First-principles data

| compound | space group | case | theory | remark | result | experimental value |
|---|---|---|---|---|---|---|
| CsI | - | film, in (001) orientation,, thickness ~8 Å, K replacing the outermost Cs atoms | DFT (PBEsol) | - | avg. NN distance r_NN 3.380 Å; thickness excluding van der Waals radii 3.536 Å; substituent–host nearest-neighbor distance in the film 3.380 Å | - |
| Al6CuPt2NiCo2 | Pmm2, #25 | - | DFT (PBEsol) | - | magnetization M 0.1 μB/atom | - |
| Y2O3 | P2_1/m, #11 | - | DFT (r2SCAN) | - | a 9.101 Å; lattice parameter b 3.384 Å; lattice constant c 9.282 Å; ρ_calc 5.471 g/cm3; avg. NN distance r_NN 2.254 Å; conventional-cell β 106.5 deg | Y2O3 (cubic, Ia-3): density = 5.03 g/cm³ (X-ray density) |
| NbTiO4(100) surface | I-4m2, #119 | 5.9 Å thick | DFT (PBEsol) | doubtful | vacuum work function 3.5 eV | - |
| Cd2PI(11-20) surface | P3m1, #156 | 8.7 Å thick | HSE06@PBE | - | calculated VBM–CBM gap 2.1 eV | - |
| orthorhombic PtSi(001) surface | - | 5.9 Å thick | DFT (PBEsol) | - | surface energy σ 1.7 J m-2 | - |
| BiSb3Te6 | Cm, #8 | As_Te (site 4 of 6), 1 of 18 replaced | PBE+D3(BJ) | - | energy of substitution 0.6 eV | - |
| B32 ZnLi | - | - | PET-OMAD-S (machine-learned potential) | - | E_form -0.2 eV/atom | - |